{"compound": "K₂NaFeO₃", "space_group": "Cmme, no. 67", "method": "r2SCAN", "formation energy per atom [eV per atom]": -1.67}